HSE06 hybrid DFT predicts that nitrogen at the oxygen position in wurtzite ZnO [P6₃mc] (charge +2, spin 1/2, about Cs symmetry, nucleus: Zn with 4 O at 1.92 to 2.00 Å, 2.68 Å from the atom with the most spin) (remark: this charge is never the stable one; the isotropic part lacks core polarization) has an a_iso(⁶⁷Zn) of -5.40 MHz and a ⁶⁷Zn anisotropic hyperfine constant b (A∥ = a + 2b) of -0.43 MHz.